Computed values

optB88-vdW on rev-vdW-DF2 geometries gives an ordered monolayer of the carboxylic acid C7H5F9O2 (R-COOH → RCOO* + ½ H2, R = 1H,1H,2H,2H-perfluorohexyl) on bare Co(0001) (3.17 molecules per nm², 1 per cell) (remark: not checked against measurements; noisy by about 0.05 eV) a work function of the uncoated surface of 5.23 eV.